Calculated properties

MgO, N_O-Na_Mg complex, minimum-energy configuration at every charge state / hybrid DFT (HSE06) (remark: not checked against measurements) / relaxation volume in charge state -1 with the Fermi level at the valence band maximum 8.6 Å³ / relaxation volume at charge -1, Fermi level at the bottom of the conduction band -1.7 Å³
GaN, Ru_Ga defect, charge -1, spin 2, about Cs symmetry, nucleus: Ga with 4 N at 1.90 to 1.97 Å, 3.16 Å from the atom with the most spin, mean of 2 alike / DD-PBE0 on HSE06 geometries (remark: the ground state is unsure; the isotropic part lacks core polarization) / gallium-69 contact hyperfine constant 8.78 MHz / b(⁶⁹Ga) (axial hf term, A∥ = a + 2b) 0.70 MHz
TaN [P-62m], diffusion of interstitial platinum / DFT (r2SCAN) / net atomic charge of Pt from Bader analysis, lowest-energy state -1.21 e / local magnetic moment on Pt in the most stable configuration 0 μ_B / relaxation volume in the lowest-energy state 22.0 Å³ / closest Pt-N contact in the lowest-energy structure 2.15 angstrom / closest Pt-Ta contact in the lowest-energy structure 2.35 angstrom
amorphous indium-gallium oxide (3:1 In:Ga), O atom (bonded to 2 In and 1 Ga; 2.88 Å from the defect) at an O vacancy (charge +2; the missing O was bonded to 4 In; nearest metals In at 2.5 Å, In at 2.6 Å, In at 2.7 Å, In at 2.8 Å and Ga at 2.9 Å) / DFT (r2SCAN) (remark: not checked against measurements; a learned potential made the glass; without the cell's charged background, about 0.2 eV higher per unit of positive charge; with the core hole its sign may differ) / O 1s binding energy shift without final-state effects, relative to the O average in the defect-free film 0.31 eV / change in the atom's initial-state O 1s binding energy on introducing the defect 0.04 eV
clean Rh(111), band of the C-H stretch of CH3 bonded to two Rh (the lower in wavenumber of 2 such; one mode per cell) at the reacting site after the step OMe* → O* + CH3* (earlier: OMe is adsorbed alone), cell area 1.0 nm² / rev-vdW-DF2 (remark: not checked against measurements; the product may have lower forms) / absolute IR intensity A per cell (E-field perpendicular to the surface) 1.7 km/mol
missing Si atom close to the Si2N2O/Si(001) heterointerface, Si side of interface 1, 2.3 Å in, site bound to 4 Si / hybrid DFT (HSE06) (remark: one site in one model; this method missed its lab check) / isotropic Si-29 hyperfine coupling constant of the atom with the largest spin density, charge state -1 -516.3 MHz
cubic Y2O3, Ca_Y-F_O complex, charge +1, spin 1/2, on the Y site with 6 O at a mean 2.28 Å, about C1 symmetry, nucleus: O with 4 Y at 2.24 to 2.34 Å, 2.84 Å from the atom with the most spin / PBEsol on HSE06 geometries / isotropic ¹⁷O hyperfine constant A_iso -5.09 MHz / axial component of the ¹⁷O hyperfine tensor, (A∥ − A_iso)/2 -15.8 MHz / local spin population from Voronoi analysis 0.105 electrons
α-cristobalite SiO2(101) with 4.9 single silanols per nm², band of the antisymmetric Ru-C stretch of C bonded to O and Ru (one mode per cell) at the reacting site before the step O-Ru(C5H5)(CO)2* + H2O → O-Ru(OH)(CO)2* + CpH (earlier: RuCpEt(CO)2 binds at O-H and loses Et as C2H6), 1.6 nm² cell / rev-vdW-DF2 (remark: not checked against measurements) / absolute IR intensity A per cell (E-field perpendicular to the surface) 1.0 km/mol
Ge, As_Ge-v_Ge complex, at the measured lattice, charge 0, spin 1/2, about Cs symmetry, nucleus: Ge with 3 Ge at 2.47 to 2.48 Å, with the most spin / PBEsol on HSE06 geometries (remark: probably depends on the cell's size; sensitive to the k-mesh; rough, as it's sensitive to the k-mesh; the isotropic part lacks core polarization) / ⁷³Ge isotropic HF parameter a -118 MHz / uniaxial part (A∥ − A_iso)/2 of the Ge-73 hyperfine tensor -8.38 MHz
CH3CH2OH* → CH2CH2OH* + H* step on the (0001) facet of Ru precovered with 1.3 COD per nm², 1.59 nm² cell, cod: 1,5-cyclooctadiene / harmonic transition-state theory on rev-vdW-DF2 (remark: this method missed its lab check on clean surfaces' barriers) / log10 k_fwd (s⁻¹) at 200 °C 6.5 / log10 k_fwd (s⁻¹) at 300 °C 7.4 / log10 k_fwd (s⁻¹) at 400 °C 8.1 / base-10 logarithm of the per-site reverse rate constant in s⁻¹ at 300 °C and unit coverages 6.1
F at the Σ3 (111)[1-10] symmetric tilt grain boundary in bcc W, GB solute coverage = 1.44 atoms nm⁻² / RPBE (remark: the same calculation in r2SCAN missed its lab check) / solute segregation energy from its most stable site in bulk W to the most favourable segregation site (negative for exothermic segregation) -2.60 eV
W2C [P-31m], O_i defect, at 1 bar O2, assuming no compound formation / PBEsol on rescaled r²SCAN geometries (remark: not checked against measurements; beyond the dilute limit, so only a formal value) / log₁₀ solubility of O (O/host atomic ratio) at 100 °C -1.2
V_O plus 2 N replacing 2 neighboring O, near the a-Al2O3/a-SiO2 heterointerface, depth in a-Al2O3 = 0.6 Å, relative to interface 1 / TASK (remark: one site in one model; shallow levels aren't counted; involves a charge at which two N have bonded as N2 or its anion; the defect moves or rebonds away from this site; includes a wider rearrangement of the stack) / energetically favored charge state with the Fermi level at the top of the valence band of amorphous Al2O3 3 e / defect charge state with the Fermi level at the conduction band edge of amorphous Al2O3 -2 e
first-order saddle point on the gas-phase protolysis pathway from TiI4 + CH3CH2OH to Ti(CH3CH2O)I3 + HI, reaction path with spin multiplicity 1 / ωB97X-D3(BJ) / breaking titanium–iodine bond distance 3.12 angstrom / bond order (Mayer) of the Ti–I bond undergoing cleavage 0.43 / breaking hydrogen–oxygen bond distance 1.35 angstrom / bond order (Mayer) of the H–O bond undergoing cleavage 0.24 / forming Ti–O bond length 1.85 angstrom / Mayer bond order (MBO) of the Ti–O bond being formed 0.82
second transition state in the aqueous cleavage of the Si-C bond of Si(OH)F2-CH2SiH3 (a cluster model of SiC or SiCO) by HF with H3O⁺, 3 further explicit waters, etchant at 1 mol/L, its parts already together, associative path; at this point: Si-O forms, Si-C breaks and H transfer / ωB97M-V/SMD//B3LYP-D4 / Wiberg bond index of the Si–C bond to the leaving group 0.49 / q_IAO(central Si) 1.97 e / IAO-derived partial atomic charge on the C being displaced -1.07 e
isolated slab with 6 metal-atom layers built from bulk ferroelectric Pca21 Hf0.5Zr0.5O2 in the (001) orientation, polar c axis, alternating Hf and Zr planes, 1 HCl adsorbed on each surface per 26 Å² cell, surfaces labeled by the as-cut polarization / HSE06 on r²SCAN+rVV10 geometries (remark: not checked against measurements; the film left that phase as it relaxed, and what it became depends on the search; rough, as the bare film leaves this phase) / average adsorption energy E_ads per HCl molecule, referenced to the clean slab (negative if favourable) -1.772 eV